First-principles data

| formula | symmetry | system | theory | remark | result |
|---|---|---|---|---|---|
| CHCC* dissociation to CCC* + H* on the NiSi(111) surface exposing both Ni and Si | - | - | r2SCAN+rVV10//rev-vdW-DF2 | not checked against measurements | reaction energy with each species adsorbed separately 0.62 eV |
| BH2Cl on the (111) surface of nickel | - | - | r2SCAN+rVV10//rev-vdW-DF2 | the same calculation in rev-vdW-DF2 missed its lab check on binding energies | harmonic Gibbs free energy of adsorption at 10 Pa and 200 °C -1.01 eV; harmonic Gibbs free energy of adsorption at 10 Pa and 300 °C -0.75 eV; harmonic Gibbs free energy of adsorption at 10 Pa and 400 °C -0.50 eV |
| adsorbed RuCl2(CO)2 on Ru(0001) with preadsorbed I at 4.9 atoms/nm² | - | 1.02 nm² cell | RPBE//rev-vdW-DF2 | the same calculation in rev-vdW-DF2 missed its lab check on clean surfaces | ΔE_form, energy zero set by solid Ru and CH4, H2O, HCl and H2 gases 4.04 eV |
| gas-phase ion-pair dissociation e⁻ + GaFI → GaF⁺ + I⁻ + e⁻ | - | - | B2GP-PLYP-D3(BJ)//ωB97X-D3(BJ) | not checked against measurements | reaction threshold energy from thermochemistry at 0 K 8.40 eV |
| aqueous cleavage of the Si-C bond of Si(OH)3-CH2NH2 (a cluster model of a low-k film, as made or after a plasma) by water | - | 3 further explicit waters, in pure water, associative path | ωB97M-V/C-PCM//B3LYP-D4 | this method missed its lab check | Gibbs free energy barrier at 25 °C (largest rise from the reactants or any preceding minimum) 98.0 kJ/mol; log₁₀(k_TST/s⁻¹) per bond (pure H₂O, 25 °C) -4.4 |
| CHNH adsorbed on Si-terminated IrSi(011) (axes b < a < c) | - | - | RPBE//rev-vdW-DF2 | the same calculation in rev-vdW-DF2 missed its lab check | ΔEf (vs. CH4(g), NH3(g), H2(g)) 1.55 eV |
| O adatom on Si-terminated Mo5Si3(110) | - | - | optB88-vdW//rev-vdW-DF2 | the same calculation in rev-vdW-DF2 missed its lab check | formation energy ΔEf with respect to gaseous H2O and H2 -1.28 eV |
| SiMe3F adsorbed on Si(100)-(2×1), with one H on each dimer atom | - | coverage 0.85 per nm², intact | rev-vdW-DF2//r2SCAN+rVV10 | not checked against measurements | ΔE_ads (negative means binding) -0.33 eV |
| w-aluminum nitride | - | point defect H_i, charge +1 | r2SCAN | - | d(H–N) to the closest N atom 1.01 Å; d(H–Al) to the closest Al atom 1.96 Å; distance from H to each of its 2nd to 4th closest Al neighbours 2.34 Å |
| Zr–O bond cleavage in Zr(OH)2F-OZr(OH)3 (a cluster model of ZrO2) by HF2⁻ in aqueous solution | - | 3 further explicit waters, etchant at 1 mol/L, a path on which the metal first binds the new group | PBE0-D3(BJ)/SMD//B3LYP-D4 | this method missed its lab check; the metal has fewer neighbors than in many solids, so may react far more easily than its film; the metal may hold too few waters; ωB97M-V's barriers on metals are below measured ones; forms with a further bridge, which can be much lower, were left out | Gibbs free energy barrier at 25 °C (largest rise from the reactants or any preceding minimum) 51.3 kJ/mol; log10 of the pseudo-first-order Eyring rate constant per bond in s⁻¹ at 25 °C and 1 mol/L etchant 3.8 |
| the reaction SiH2Cl2* → SiH2Cl* + Cl* on Si-terminated PtSi(011) (axes b < a < c) | - | - | harmonic transition-state theory on RPBE//rev-vdW-DF2 | - | log10 of the reverse rate coefficient in s⁻¹ per surface site at 300 °C, for unit coverages of the reacting species -4.8; log10 of the reactive sticking probability at 300 °C -11.4 |
| Lu2CoGa8 | #123 | r2SCAN structure | LAK | - | ρ₀λ product along a (constant mean free path approximation) 11.8 ×10⁻¹⁶ Ω m²; ρ₀λ product along c (constant mean free path approximation) 29.4 ×10⁻¹⁶ Ω m²; ratio λ/⟨σ⟩ of mean free path to direction-averaged conductivity (constant λ) 14.7 ×10⁻¹⁶ Ω m² |
| bare Cu(111) | - | tetrakis(dimethylamido)hafnium adsorbed on a full inhibitor layer of butyl(dimethylamino)dimethylsilane (bound by SiMe2(nBu)(NMe2) → SiC8H20N* + ½ H2; 1.3 per nm²), less one molecule per cell,, 1.48 nm² cell | transition-state theory on r2SCAN+rVV10 | not checked against measurements; with estimated vibrations | Arrhenius activation energy Ea,des for desorption of the intact molecule, T = 250 °C 1.38 eV; log₁₀ of the Arrhenius prefactor for desorption of the intact molecule, in s⁻¹, at 250 °C 22.3; log10 k_des (k_des in s⁻¹) for desorption of the intact molecule at 150 °C 5.9; log10 k_des (k_des in s⁻¹) for desorption of the intact molecule at 250 °C 9.0; log10 k_des (k_des in s⁻¹) for desorption of the intact molecule at 350 °C 11.1 |
| bilayer of WSSe (S-W-Se from the bottom) in AbA CaC stacking | - | sites lettered from the bottom, anions in capitals | r2SCAN+rVV10 | - | van der Waals gap (distance between facing atomic planes) 3.232 Å; rigid-layer shear (C) mode frequency 14.1 cm^-1; ω_LBM (rigid layers) 26.4 cm^-1 |
| IGZO (InGaZnO4) | #10 | F_i–F_i pair, Ga and Zn ordered in rows, charge -1, spin 1/2, about Cs symmetry, nucleus: Ga with 1 F at 1.89 Å and 5 O at 1.91 to 2.11 Å, 1.91 Å from the atom with the most spin, mean of 2 alike | HSE06 | this charge is never the stable one; the isotropic part lacks core polarization | smallest-magnitude principal value of the ⁶⁹Ga hyperfine tensor -70.1 MHz; intermediate-magnitude principal value of the ⁶⁹Ga hyperfine tensor -70.6 MHz; ⁶⁹Ga principal hyperfine coupling constant (largest in magnitude) -71.2 MHz |
| CH3CH2CH3 adsorbed on Al/Ir-terminated IrAl(110) | - | - | rev-vdW-DF2 | this method missed its lab check | binding energy to the surface (negative if bound) -0.36 eV; formation energy ΔEf with respect to gaseous CH4 and H2 0.97 eV |